DFT results

With Eliashberg theory (on r²SCAN's linear response, with PBEsol's spin-orbit correction), we obtain for Hf3InN in Cmcm a Sommerfeld coefficient γ in r2SCAN, with any correction for spin-orbit coupling of 6.74 mJ/(mol K²), a superconducting temperature by anisotropic Eliashberg theory in r2SCAN, with any correction for spin-orbit coupling of 0.1 K, an electron-phonon coupling λ of 0.36, a superconducting temperature by isotropic Eliashberg theory in r2SCAN, with any correction for spin-orbit coupling of 0.1 K, a London penetration depth without defects in r2SCAN, with any correction for spin-orbit coupling of 62 nm and a coherence length without defects in r2SCAN, with any correction for spin-orbit coupling of 4158 nm.
With r²SCAN with the coupling to phonons, we obtain for Ag5Sc in C2/m (spin-orbit: if heavy) a Sommerfeld coefficient γ in r2SCAN, with any correction for spin-orbit coupling of 10.42 mJ/(mol K²).
Calculations on ScCu2P2 in P-3m1 with r²SCAN with the coupling to phonons yield a Sommerfeld coefficient γ in r2SCAN, with any correction for spin-orbit coupling of 6.34 mJ/(mol K²).
Calculations on NiAs-type SnIr with Eliashberg theory (on r²SCAN's linear response, with PBEsol's spin-orbit correction) yield a Sommerfeld coefficient γ in r2SCAN, with any correction for spin-orbit coupling of 2.69 mJ/(mol K²), a superconducting temperature by anisotropic Eliashberg theory in r2SCAN, with any correction for spin-orbit coupling of 0.0 K, an electron-phonon coupling λ of 0.39, a superconducting temperature by isotropic Eliashberg theory of 0.0 K, a product of λ and the phonons' mean square energy in r2SCAN, with any correction for spin-orbit coupling of 59 meV² and a logarithmic mean energy of the phonons that couple in r2SCAN, with any correction for spin-orbit coupling of 9.7 meV.